DFT results

NiCl2(10-14) plus one NiCl2 unit, reaction Ni(acac)* + Cl* + Hacac(g) → Ni(acac)2* + HCl(g) at the added Ni atom (originally bonded to 4 Cl), 1.44 nm² cell
functional: rev-vdW-DF2//r2SCAN+rVV10
remark: not checked against measurements; its electronic state is in doubt
reaction energy of ligand uptake: -0.02 eV

α-cristobalite SiO2(101) with a single-silanol density of 4.9 nm⁻², band of the antisymmetric C-H stretch of CH3 bonded to N (the 2nd highest in wavenumber of 3 such; 4 modes per cell) at the reacting site after the step O-H* + Hf(NEtMe)4 → O-Hf(NEtMe)3* + HNEtMe, 1.6 nm² cell
functional: rev-vdW-DF2
remark: such values missed their lab check in r2SCAN+rVV10; the product may have lower forms
intensity-weighted band centre (harmonic): 2957 cm^-1

Ru(CO)2* fragmentation step giving Ru(CO)* + CO* on an Ru(10-15) slab
functional: rev-vdW-DF2
remark: this method puts whole depositions too far uphill
reaction energy at infinite separation of the adsorbed species: -0.23 eV

the gas-phase dissociation SiH3(iPr-amd) → SiH3 + iPr-amd, iPr-amd: N,N'-diisopropylacetamidinato
functional: ωB97M-V//ωB97X-D3(BJ)
remark: not checked against measurements
bond dissociation energy at 0 K: 3.93 eV

Ti(OiPr)4 adsorbed on hydroxylated monoclinic HfO2(-111), with 2.3 terminal OH, 2.3 bridging OH and 2.3 H2O per nm², coverage 0.57 per nm², intact
functional: r2SCAN+rVV10
remark: not checked against measurements; a bond of the surface opens
ΔE_ads (negative means binding): -2.59 eV

one Ni atom on free-standing monolayer 1H-MoS2 with two S vacancies, one in each face and as close as they can be, at 2% biaxial tension
functional: RPBE on r2SCAN+rVV10 geometries
remark: not checked against measurements; the top is a crossing of two electronic states
cross-layer diffusion barrier starting at the landing site: 1.57 eV

dissociation of WO2Br into WO2 and Br in the gas phase
functional: r2SCAN-D4//ωB97X-D3(BJ)
remark: not checked against measurements
bond dissociation energy at 0 K: 4.35 eV

amorphous Al2O3 with 7.2 F atoms/nm², F atom (bonded to Al of the surface) of intact adsorbed ClF3, coverage 0.90 per nm²
functional: r2SCAN ΔSCF on r2SCAN+rVV10 geometries
remark: not checked against measurements; one small patch, and a learned potential made the glass; the surface is metastable, as it has a lower form; partly dissociated, with a bond stretched by over 18%; a bond of the surface opens
F 1s XPS peak shift on the binding-energy scale (zero at F bonded to Cl in gas-phase ClF3, with its heavy neighbor 1.71 Å away): -0.40 eV
initial-state part of the F 1s shift (relative to F bonded to Cl in gaseous ClF3, 1.71 Å from its heavy neighbour): 0.36 eV
final-state (screening) part of the F 1s shift (relative to F bonded to Cl in gaseous ClF3, 1.71 Å from its heavy neighbour): -0.76 eV

first transition state in the aqueous cleavage of the Si-O bond of Si(OH)3-OAs(OH)2 (a cluster model of arsenic-doped oxide) by OH⁻, 3 further explicit waters, etchant at 1 mol/L, associative path; at this point: Si-O forms and H transfer
functional: B3LYP-D4/C-PCM
Si-O bond distance (bond to the leaving group): 1.659 Å
modulus of the imaginary frequency ωi: 313 cm^-1
length of the partially formed Si-O bond: 1.964 Å
bond angle between the attacking and departing groups: 87 degrees

dissociative electron capture by gaseous SiH2Br2 to give SiHBr2⁻ and atomic hydrogen
functional: PBE0-D3(BJ)//ωB97X-D3(BJ)
remark: not checked against measurements
thermochemical threshold at 0 K: 1.15 eV

(2×1) Si(100) with Cl on every dimer atom, one each, etch step (*Ge)SiCl3 + *Ge-Cl → *Ge-*Ge + SiCl4(g) (SiCl4 leaving, with a neighbour's Cl; once the site has reacted with 2 Cl2; Ge in place of three of the site's Si neighbours), 1.18 nm² cell
functional: RPBE//r2SCAN+rVV10
remark: r2SCAN+rVV10 missed its lab check on barriers; includes the strain of a crowded layer; other bonds change too
backward barrier from the adsorbed product state: 2.84 eV

SrTiO3 with the perovskite structure, (111) film at +2% biaxial strain, space group Cc, pseudocubic axes a ≤ b ≤ c
functional: r2SCAN+rVV10
remark: not checked against measurements; functionals give different space groups
lattice parameter a: 3.935 Å
cell length b: 3.938 Å
lattice constant c: 3.938 Å
cell volume divided by the number of formula units: 60.99 Å³
average M–X–M angle between connected octahedra: 171.9 degrees
maximum deviation of the cell angles from 90°: 1.1 degrees

isolated system of one neutral cobalt atom and one neutral selenium atom, lowest electronic state found, head-on collision, by centre-of-mass energy
functional: scalar-relativistic r2SCAN
remark: not checked against measurements
distance of closest approach at 300 eV: 0.787 Å
distance of closest approach at 1000 eV: 0.563 Å
distance of closest approach at 3000 eV: 0.3926 Å

oxygen vacancy in 1:1:4 amorphous In-Ga-Zn oxide (In:Ga:Zn cation ratio), 156-atom sample no. 6
functional: DD-PBE0
remark: a learned potential made the glass; not checked against measurements; corrected for the glass's own relaxation
migration energy for long-range transport measured from the global-minimum site, charge state +2: 1.77 eV

an isolated pair of neutral Al and Co atoms, lowest electronic state found, head-on collision, by centre-of-mass energy
functional: scalar-relativistic r2SCAN
remark: not checked against measurements
distance of closest approach at 300 eV: 0.659 Å
distance of closest approach at 1000 eV: 0.4421 Å
distance of closest approach at 3000 eV: 0.2927 Å

(Ga, F) co-substituted perovskite SrTiO3 (1 Ga on Ti sites and 1 F on O sites per 4 formula units), lowest arrangement found, stress-free, space group Pm, pseudocubic axes a ≤ b ≤ c
functional: r2SCAN+rVV10
remark: this method missed its lab check; the cell is polar, so this may be a frozen ferroelectric's response; omits the quantum motion that keeps real SrTiO3 non-polar
ω_soft (E ∥ a): 131 cm^-1
frequency of the soft mode polarized along b: 133 cm^-1
frequency of the soft mode polarized along c: 125 cm^-1
fractional soft-mode contribution to ε_ion along a: 0.57
relative contribution of the soft mode to the lattice dielectric constant along b: 0.40
soft-mode fraction of the ionic dielectric constant along c: 0.55